First-principles data

* fluorite NpO2: HSE06 net magnetization 1.00 μB per atom